Simulation summary

We ran DFT-PBEsol on a (100)-oriented MnP-type chromium phosphide surface [No. 62] (10.6-Å-thick slab) (remark: doubtful) and found that its work function φ is 4.98 eV.
When LaAlTa2O8 [No. 8] is calculated with MACE-MPA-0 (machine-learned potential), the Debye temperature from elastic wave velocities is 275.1 K.